Task: estimate the r2SCAN+rVV10 result for Cu4CoSnSiS7 (P1) (remark: not the ground state; doubtful: it includes the strain energy of another functional's geometry).
Answer: mixing energy relative to Cu$_{4}$CoSi$_{2}$S$_{7}$ and Cu$_{4}$CoSn$_{2}$S$_{7}$ in the C2 structure 2.629 meV per atom